First-principles data

| Crystal | Symmetry | Case | Functional | Remark | Result |
|---|---|---|---|---|---|
| In₅Ga₂Sb₇ | F222, #22 | - | PET-MAD-S 1.6 (machine-learned potential) | - | Voigt–Reuss–Hill shear modulus 23.23 GPa; Young's modulus E in the Hill approximation 60.79 GPa; Poisson's ratio (Voigt–Reuss–Hill average) 0.309 |
| Cd₃Zn₂S₂Se₃ | R3m, #160 | - | PBEsol+D3(BJ) | - | mh* (harmonic average over directions) 0.264 m_e |
| Zr₂Pt₂GaBi | I4̄2d, #122 | (110)-oriented surface, 11.2 Å film | MS0 | - | work function Φ 3.94 eV |
| HfZrNb₂S₈ | C2/m, #12 | neutral Zr-on-Nb antisite (Zr_Nb), 24-atom cell, from the pure elements | r²SCAN+D3(BJ) | - | E_form -1.82 eV |
| ScZr₃Zn₈ | P3m1, #156 | neutral Zn-on-Zr antisite (Zn_Zr) (next to 3 Sc, 12 Zn and 1 Zr), 36-atom cell, from the pure elements | HSE06 | doubtful: it includes the strain energy of another functional's geometry | E_form -0.21 eV |
| PtAu3 | I4/mmm | (100) surface, 6.2 Å film | HSE06 | doubtful: it includes the strain energy of another functional's geometry | specific surface energy 1.25 J/m² |
| Mn₂Zr₂CGe₂ | I4/mmm, #139 | (100)-oriented surface, 7.6 Å film | HSE03 | doubtful: it includes the strain energy of another functional's geometry | specific surface energy 1.71 J/m² |
| GdTlSe2 | R-3m | (11-20) surface, 8.3 Å film | HSEsol | - | electron affinity χ 2.81 eV |
| HfNbMnCo | F4̄3m, #216 | neutral Mn vacancy (V_Mn), 32-atom cell, from the pure elements | PBEsol | - | E_form 1.06 eV |
| RhCu₄Zn₅ | P4/mmm, #123 | - | HSEsol | - | near-Fermi-level density of states (DOS, window half-width ≈ 0.2 eV) 0.223 states/eV per atom |
| Sc₃Se₂S | Immm, #71 | (001)-oriented surface, 22.8 Å film | MACE-MPA-0 (machine-learned potential) | - | specific surface energy 0.59 J/m² |
| YbCuAs₂ | P4/nmm, #129 | (100)-oriented surface, 3.9 Å film | r2SCAN | doubtful | near-Fermi-level density of states (DOS, window half-width ≈ 0.2 eV) 1.925 states/eV per atom |